Calculated properties

- TlNO2 (space group P3121), +1.2% biaxial strain in the (0001) plane: HSE06 hybrid DFT computed energy gap 3.27 eV
- MoTa2W5 (space group Pm): DFT (PBEsol) average DOS within approximately ±0.2 eV of the Fermi level 0.379 states/eV per atom
- Co3Ru (space group P-6m2): DFT-LDA net spin moment 0.91 μ_B/atom
- Sn3Te4 (space group R-3m): vdW-DF3-opt1 (remark: doubtful: it includes the strain energy of another functional's geometry) E_f -0.18 eV per atom
- Cs2Pb2STe2 (space group C2/m): HSE06 hybrid DFT computed energy gap 1.40 eV
- orthorhombic AgCNS, +1% axial strain in the [001] direction: DFT (PBEsol) electron effective mass 0.63 m_e
- MgZnMo2O8 (space group P2), +1.5% shear strain between [010] and [001]: r2SCAN meta-GGA electron effective mass 1.45 m_e
- Zr3GeP (space group P-1): HSE06 hybrid DFT (remark: doubtful: it includes the strain energy of another functional's geometry) E_f -0.98 eV per atom